Task: estimate the vdW-DF-cx result for a two-dimensional structure of GeO₄Sn₂Zn in Pm (2-layer-thick film).
Answer: conduction-band effective mass 0.98 m_e